Within r2SCAN, SrAl2 (I41/amd, No. 141) is found to have a magnetization M of 0.00 Bohr magnetons per atom.

Within r2SCAN, CsK2Cu3P2 (R-3m, No. 166) is found to have a magnetization M of 0.00 Bohr magnetons per atom.

Within r2SCAN+rVV10, Pb(OH)4 (Cc, No. 9) is found to have a magnetization M of 0.00 Bohr magnetons per atom.

Within HSE06, Tl3SeF (P21/m, No. 11) is found to have a calculated bandgap energy of 1.01 eV.

Li3EuSb2 (P-3m1, No. 164) was studied in r2SCAN+rVV10, where its cell volume per atom equals 22.4 Å^3/atom.

Within r2SCAN+rVV10, ordered CuIn0.5Al0.5Te2 (I-4, No. 82) is found to have a magnetization M of 0.00 Bohr magnetons per atom.

Within HSEsol, CaCu2S2 (P-3m1, No. 164) is found to have a formation energy from the elements of -1.16 eV atom⁻¹.

ZnCo3Fe8O16 (P-4m2, No. 115) was studied in r2SCAN+U, where its maximum magnetic moment on an individual atom equals 4.01 μ_B, its magnetic polarization J equals 1.20 T and its energy advantage of parallel spin alignment over the best alternative arrangement equals -77 meV per magnetic atom.

Ca2YTaO6 (P21/c, No. 14) was studied in HSE06, where its cell volume per atom equals 13.1 Å^3/atom.

Hf3Co2In4 (P-6) was studied in r2SCAN, where its calculated density equals 10.99 g cm⁻³, its decomposition energy ΔEd (compound minus competing phases) equals 102 meV per atom, its energy of cohesion equals 4.46 eV atom⁻¹ and its DOS at the Fermi level equals 0.43 per eV per atom.

HfSe3 (P21/m, No. 11) was studied in r2SCAN+D3, where its formation energy from the elements equals -1.18 eV atom⁻¹.

CuCrO(PO4) (C2/c, No. 15) was studied in r2SCAN+U, where its magnetization M equals 0.25 Bohr magnetons per atom.

Within PBE, TiGeO3 (C2/m, No. 12) is found to have a calculated density of 3.32 g cm⁻³ and an energy of cohesion of 5.95 eV atom⁻¹.

ScZrAl2 (R3m, No. 160) was studied in r2SCAN, where its calculated density equals 4.09 g cm⁻³, its decomposition energy ΔEd (compound minus competing phases) equals 13 meV per atom, its energy of cohesion equals 4.72 eV atom⁻¹ and its DOS at the Fermi level equals 0.53 per eV per atom.

Cs2TaVBr6 (P-3m1, No. 164) was studied in r2SCAN+U+rVV10, where its maximum magnetic moment on an individual atom equals 2.42 μ_B and its magnetic polarization J equals 0.00 T.

KAgO2 (Cmcm, No. 63) was studied in diffusion Monte Carlo on cohesion (with LDA's fixed nodes), where its DMC cohesive energy equals 2.77 eV atom⁻¹.